Simulation summary

formula & symmetry & system & functional & volume [Å³ per atom] \\
\hline
tetragonal Pb$_{2}$SeTe & P4/nmm & (001) in-plane biaxial strain of +0.8% & GFN1-xTB (tight binding) & 29 \\
tetragonal ZnMgO$_{2}$ & P4/nmm & at 8 gigapascals & rigid-ion Morse (force field) & 9 \\
CsHF & C2/m & at 4.5 GPa & r2SCAN meta-GGA & 18 \\
MgYIr2Ga2 & P-3m1 & - & DFT (PBEsol) & 17 \\